Calculations on a neutral Ca interstitial in SrCa2Zn2Si2 (space group R-3m) (28-atom cell) with HISS yield a DOS within ~0.4 eV of EF of 0.305 states/eV per atom. With r²SCAN, we obtain for Sn_Ge (site 1 of 2) in La8Ge5Bi (space group I-4) (substitution level 1/10) a DOS within ~0.4 eV of EF of 0.609 states/eV per atom. Calculations on Re_Nb in niobium(II) sulfide (space group P3m1) (substitution level 1/18) with PBEsol yield a DOS within ~0.4 eV of EF of 0.581 states/eV per atom. With BEEF-vdW, we obtain for Zr6BI12 (space group R-3) a DOS within ~0.4 eV of EF of 0.178 states/eV per atom.